Task: estimate the PBEsol result for the (10-12) surface of trigonal Cu23 Pt1 Y6 Zn6 (space group #156).
Answer: surface formation energy 1.61 J m-2